First-principles data

AgZn2InSe4 [I-4], light: sun, lifetime: 1, gap: HSE06, bands: semilocal
functional: AMSET (on r2SCAN's bands)
μn in the cell: 694.2 cm²/Vs
hole mobility in the cell: 41.6 cm²/Vs